Computed values

* surface reaction MoOCl₄(ads) + Si(ads) → MoOCl₃(ads) + SiCl(ads) on Mo(321) bearing 5.4 preadsorbed Si per nm², slab area 1.11 × 10⁻¹⁴ cm² per cell: rev-vdW-DF2 (remark: this method missed its lab check on clean surfaces' barriers; it may split as it lands; a lower minimum lies just before the saddle; only an estimate, as no saddle converged; the top lies below the separated reactants or products) ΔE‡ from the separately adsorbed reactants -0.02 eV
* cubic yttria, bismuth dopant on an yttrium site, Y site in a shell of 6 O, mean radius 2.28 Å, charge states +2 and +1 with net moments of 0 μB and 1 μB respectively: HSE (remark: one charge is never the lowest (negative U)) (+1/+2) defect level above the top of the valence band 1.94 eV, (+1/+2) defect level below the bottom of the conduction band 3.72 eV
* 6-layer WS₂ stack with AbA CaC AbA BcB CaC AbA stacking, sites labeled bottom to top, uppercase for anions and lowercase for cations: rev-vdW-DF2 (remark: not checked against measurements; this method probably binds layers somewhat too strongly) interlayer binding energy per interface 22.57 meV/Å²
* bare monoclinic HfO2(-111), band of the antisymmetric N-C stretch of CH3 bonded to N (mixed with the rock of CH3 bonded to N; the higher in wavenumber of 2 such; one mode per cell) at the reacting site after the step SiMe2(NMe2)2 → SiMe2(NMe2)* + NMe2*, 1.3 nm² cell: GGA-PBEsol (remark: such values missed their lab check in r2SCAN+rVV10; the product may have lower forms) harmonic vibrational frequency 1158 cm^-1
* PtAl2 in Fm-3m, Rh migration by the vacancy mechanism, on Al's site, paired with a vacancy of Al: RPBE on r²SCAN geometries (remark: not checked against measurements) solute–vacancy binding energy (positive = attractive) 0.96 eV
* 1T-hafnium disulphide, platinum dopant on a hafnium site: DD-RSH-CAM (remark: spin-orbit coupling matters here, and is left out; less sure for a partly filled d or f shell) (-1/0) defect level above the top of the valence band 1.78 eV, (-1/0) defect level below the bottom of the conduction band 0.29 eV
* amorphous indium gallium oxide with an atomic In:Ga ratio of 2:1, In atom (bonded to 5 O; 3.15 Å from the defect) at an O vacancy (charge +2; the missing O was bonded to 2 In and 1 Ga; nearest metals In at 2.2 Å, In at 2.2 Å, Ga at 2.9 Å, In at 3.1 Å and Ga at 3.2 Å): r²SCAN (remark: such values missed their lab check, which had only other elements; a learned potential made the glass) ¹¹⁵In quadrupolar coupling constant C_Q 132 MHz, ηQ 0.66
* orthorhombic molybdenum mononitride in Pnma, phosphorus hopping between interstitial positions, parallel to [001], the direction of highest diffusivity, in 1 bar PH₃ + 1 bar H₂, treated as a dilute solid solution with no compound phases, at equilibrium P replaces one N and pushes it off its site: PBEsol + harmonic transition-state theory on rescaled r²SCAN geometries and vibrations (remark: not checked against measurements; the defect's cell may have distorted, which slightly raises its energy; the small cell strains the interstitial, raising its energy; the small cell strains the saddle, raising its energy; one saddle of the network is mostly a move of host atoms, with an assumed prefactor; a lower path may have been missed; reaching this path from the most stable site may cost more) base-10 logarithm of the permeability in atoms per meter per second at 100 °C -83.3, base-10 logarithm of the permeability in atoms per meter per second at 400 °C -36.0, base-10 logarithm of the permeability in atoms per meter per second at 800 °C -14.0
* cubic gallium(III) phosphide in F-43m, lattice Ga atom given an initial recoil energy, primary knock-on atom with 4 bonds to P, given 27.1 eV of kinetic energy along [-1 0.15 0.55], 46° from head-on with a bonded neighbor, aimed 1.1 Å wide of the P atom 4.4 Å ahead, one 144-atom simulation at 0 K: RPBE on r²SCAN geometries (remark: not checked against measurements; may depend on the cell's size, as an interstitial ended nearer an image of its vacancy; run without spin, though a magnetic state lies lower) total formation energy of the relaxed residual defects 6.56 eV
* amorphous indium zinc oxide with an atomic In:Zn ratio of 1:2, O atom (neighbours Zn at 1.97 Å (which has 4 O), Zn at 1.99 Å (5 O), Zn at 2.11 Å (4 O), In at 2.15 Å (6 O)), defect-free, melt-quenched sample 5, broadened by 1 eV, energy scale aligned to the experimental peak of ZnO: LAK with a full core hole on r²SCAN geometries (remark: such values missed their lab check; a learned potential made the glass) oxygen K-edge XAS onset (0.25 Mb cross-section threshold) 531.87 eV, centroid energy of the O K-edge absorption spectrum between 528 and 548 eV 538.40 eV, position of the 1st of 2 absorption peaks at the O K edge 534.6 eV, O K-edge photoabsorption peak location (no. 2 of 2) 537.0 eV
* otherwise H-covered 3C-SiC(001)-2×1, reaction Cl* → Cl(g) (desorption of a radical) at a surface Si atom, H* on an Si next to the site, 1.52 nm² cell: RPBE//r²SCAN+rVV10 (remark: not checked against measurements) E_des 3.97 eV
* trigonal Al₃Ni₂ in P-3m1, vacancy-mediated ruthenium diffusion, substitutional on the Al site, paired with V_Al: r²SCAN (remark: this method missed its lab check) activation energy of diffusion at a fixed vacancy concentration 0.99 eV
* SiGe (F-43m) with Mn on 3.12% of the Ge sites (7.3×10²⁰ cm⁻³), ordered alloy, periodic array of neutral dopants, at the undoped r2SCAN lattice, no spin-orbit coupling: HSE06 on r²SCAN geometries (remark: not checked against measurements) total spin moment per impurity 3 Bohr magnetons, site-projected magnetic moment of Mn 3.88 Bohr magnetons, magnetic moment on the atoms neighboring Mn -0.40 Bohr magnetons
* a free-standing (101) film of 6 cation layers cut from tetragonal (P42/nmc) ZrO2, indexed on a 3.6 × 3.6 × 5.2 Å cell, with 2 H2O taken up on each face per 45 Å² cell: PBEsol on r²SCAN+rVV10 geometries (remark: not checked against measurements; sensitive to the arrangement of H) abs(E_vac(top face) − E_vac(bottom face)) 0.00 eV
* exit-channel complex of the gas-phase IrCl₃ + SiH₂Cl₂ → IrHCl₂ + SiHCl₃ ligand exchange, spin multiplicity 3: r²SCAN-D4//ωB97X-D3(BJ) (remark: not checked against measurements; strong spin-orbit coupling is left out) relative enthalpy ΔH at 298 K (isolated reactants taken as zero) -119.9 kJ/mol
* Si₀.₅Ge₀.₅(100) with each dimer bearing OH at its Si end and H at its Ge end, on alternating sides from dimer to dimer along the row, band of the symmetric C-H stretch of CH3 bonded to N (6 modes per cell) at the reacting site after the step O-H* + Hf(NMe2)4 → O-Hf(NMe2)3* + HNMe2, computational cell 1.2 nm² in area: r²SCAN+rVV10 (remark: one random arrangement of the alloy; the product may have lower forms) minimum harmonic wavenumber among the band's modes 2902 cm^-1, highest harmonic frequency in the band 2938 cm^-1
* [Hf(OH)₂(H₂O)₆]²⁺ + C₆H₆O₃ = [Hf(C₆H₅O₃)(OH)(H₂O)₄]²⁺ + 3 H₂O (aqueous), ligand, in any protonation state: maltolate: r²SCAN-D4/SMD//B3LYP-D4 with 12 explicit outer waters (remark: not checked against measurements, and ωB97M-V/SMD's mean absolute error on binding constants is 2.5 log units) logarithmic equilibrium constant log K at 25 °C 11.2
* unsaturated bond on a Si atom bonded to three C atoms, close to the interface of Al₂O₃ on 4H-SiC(0001), 0.8 Å into the 4H-SiC from interface 1, the Si face, (0001), of 4H-SiC against Al2O3, total charge 0, reaction: Si• + NH3 → Si-NH2 + H: LC-ωPBE (remark: one path at one site in one model; an end point may not be fully relaxed; more than one step, with one saddle converged; not checked against measurements) ETS relative to neutral DB + NH₃(g) 1.19 eV
* an extra Sn atom in porous organosilicate glass (SiCOH) with two methyl groups to three Si, charge 0, mean over cells' lowest sites: HSE06 on r²SCAN geometries (remark: not checked against measurements; the glass is a bond-switching model) solution energy relative to a free Sn atom -0.74 eV
* gaseous SbCl3(NHMe2), name: trichloro(dimethylamine)antimony: G0W0@ωB97X-D3(BJ)//ωB97X-D3(BJ) (remark: not checked against measurements) binding energy of the occupied level numbered 2 from the HOMO, degenerate sets counted once 10.8 eV, binding energy of the occupied level numbered 3 from the HOMO, degenerate sets counted once 11.0 eV, binding energy of the occupied level numbered 4 from the HOMO, degenerate sets counted once 11.3 eV, binding energy of the occupied level numbered 5 from the HOMO, degenerate sets counted once 11.8 eV, binding energy of the occupied level numbered 6 from the HOMO, degenerate sets counted once 12.7 eV, binding energy of the occupied level numbered 7 from the HOMO, degenerate sets counted once 13.4 eV
* amorphous indium gallium zinc oxide with an atomic ratio of In:Ga:Zn = 3:1:1, In atom (bonded to 5 O; 2.82 Å from the defect) at an O vacancy with one H 3.4 Å away (charge -1; as H on metal; the missing O was bonded to 2 In, 1 Ga and 1 Zn; the metals nearest to the vacant site are In at 1.9 Å, In at 1.9 Å, In at 2.5 Å, Zn at 2.5 Å and Ga at 3.3 Å): HSE06 on r²SCAN geometries (remark: such values missed their lab check, which had only other elements; a learned potential made the glass; metals trap two of the electrons, and in HSE06 such forms are almost never as stable as charge +1) ¹¹⁵In quadrupolar coupling constant C_Q -188 MHz
* reaction Rh(C2H4)2(acac)* → Rh(CH3C(O)CHC(CH2)O)(C2H4)2* + H* on Rh(100), acac: acetylacetonate: r²SCAN+rVV10//rev-vdW-DF2 (remark: the same calculation in rev-vdW-DF2 missed its lab check) transition-state energy relative to the adsorbed reactant 0.50 eV, apparent activation barrier, referenced to the gas-phase reactant -3.24 eV
* C on O's site near the interface of amorphous HfO2 on amorphous InGa3Zn2O8, 1.9 Å into the amorphous InGa3Zn2O8 from interface 1: TASK (remark: one site in one model; the glass itself may hold the carrier; includes a wider rearrangement of the stack; the same calculation in HSE06 missed its lab check) Et − Ev (+4/+2), a-InGa₃Zn₂O₈ 2.57 eV, Et − Ev (+2/-2), a-InGa₃Zn₂O₈ 2.56 eV
* inward diffusion of N at the Mo/Si-terminated tetragonal MoSi2(110) surface, the most weakly bound atom of an adsorbed layer of 9.3 N atoms/nm² (5 per cell), with the others left on the surface, from its most stable site on the surface to that up to 2.15 Å deep: RPBE + harmonic transition-state theory on rescaled rev-vdW-DF2 geometries and vibrations (remark: not checked against measurements; the layer reconstructs the surface, and other reconstructions may be lower; metastable, as a structure with another adatom moved lies lower; a whole plane shifted sideways, so it may depend on the slab's size) log₁₀ k (T = 200 °C, k in s⁻¹) 0.8, log₁₀ k (T = 300 °C, k in s⁻¹) 3.0, log₁₀ k (T = 400 °C, k in s⁻¹) 4.5
* Al diffusion along the coincidence interface of Ru(0001) with O-terminated α-quartz SiO2(0001), near-coincidence 13:4 cell, rotated through 13.9°, SiO₂ layer under -0.9% and -0.9% in-plane strain: RPBE (remark: the same calculation in r2SCAN missed its lab check; an idealized interface) ΔE_sub of Al relative to the most stable Al state there 0.93 eV, ΔE of the Al interstitial or interstitialcy vs. the most stable Al configuration there 0.00 eV
* W adatom on Ag(110): transition-state theory on RPBE with r²SCAN+rVV10's prefactor (remark: the same calculation in r2SCAN+rVV10 missed its lab check on barriers; the adatom is metastable, as it's lower once it enters or rearranges the surface; the prefactor is assumed, and may be tenfold off; only a scale, as the barrier is under 3 kT) rate constant kex(25 °C) per path for exchange with a surface atom 2.7e+11 s⁻¹, rate constant kex(100 °C) per path for exchange with a surface atom 4.1e+11 s⁻¹, rate constant kex(250 °C) per path for exchange with a surface atom 6.9e+11 s⁻¹, rate constant kex(400 °C) per path for exchange with a surface atom 9.1e+11 s⁻¹
* Al₂O₃ layer on the (0001) surface of GaN, O atom (bonded to 3 Al at 1.82 to 1.88 Å; 4.3 Å from the defect's centre; 4.4 Å into the amorphous Al2O3 from the interface at the N face (000-1) of GaN) at interstitial H (charge +1; 2.6 Å into the amorphous Al2O3 from the interface at the Ga face (0001) of GaN) in a stack: HSE06 ΔSCF (remark: atoms' shifts narrowly missed their lab check; one small model of the interface; the glass has partly ordered) ΔEB(O 1s) relative to the same atom in the defect-free system 0.30 eV
* reaction Cu(P(CH3)3)(acac)(g) + 7 AlH(CH3)2(g) → CuAl2(s) + Al(acac)(CH3)2(g) + 4 Al(CH3)3(g) + P(CH3)3(g) + 7/2 H2(g), acac: acetylacetonate: optB88-vdW//rev-vdW-DF2 (remark: this method missed its lab check, putting depositions too far uphill) electronic reaction energy ΔEr -5.67 eV, reaction free energy at 200 °C with each gas at 1 bar -5.59 eV, reaction free energy at 300 °C with each gas at 1 bar -5.60 eV, reaction free energy at 400 °C with each gas at 1 bar -5.61 eV
* substitutional Si on the C site near the SiO₂/4H-SiC(1-100) interface, at a depth of 0.2 Å in amorphous SiO₂ from interface 2, with 1 O and 3 Si nearest neighbors: TASK (remark: one site in one model; shallow levels aren't counted; its depth differs with its charge) stable charge state q at EF = EV (4H-SiC) 1 e, stable defect charge in the n-type limit (EF = E_CBM) of 4H-SiC 0.00 e
* amorphous indium gallium zinc oxide with an atomic ratio of In:Ga:Zn = 5:1:3, Ga atom (with a share of the trapped electrons; neighbours O at 1.81, 1.86 and 1.89 Å; nearest metal In at 2.66 Å; 2.52 Å from the defect) at an O vacancy holding one H (charge -1; as H on metal; the missing O was bonded to 1 In, 1 Ga and 1 Zn; nearest metals Zn at 1.5 Å, In at 2.1 Å, Ga at 2.5 Å, Zn at 3.3 Å and Zn at 3.4 Å): r²SCAN ΔSCF (remark: not checked against measurements; a learned potential made the glass; it may ionize in a larger cell; metals trap two of the electrons, and in HSE06 such forms are almost never as stable as charge +1; without the cell's charged background, about 0.2 eV higher per unit of positive charge) Ga 2p core-level binding energy shift relative to the Ga average in the defect-free film -0.74 eV
* zircon-type hafnium orthosilicate, interstitial silver atom: G₀W₀@r²SCAN + r²SCAN relaxation energies (remark: a lower state may be missing; less sure for a partly filled d or f shell; the carriers may be the host's own; the host's gap may be too narrow; not converged with the cell's size; not checked against measurements) (+1/+2) defect level above the top of the valence band 1.41 eV, (-1/+1) defect level above the top of the valence band 5.81 eV
* gaseous SF4Br, name: bromotetrafluorosulfur: r²SCAN-D4//ωB97X-D3(BJ) (remark: not checked against measurements; a species has a lower, rearranged form; the neutral has a lower form; this method's vertical and adiabatic electronic energies are in an impossible order, so at least one is poor) EA_ad 4.67 eV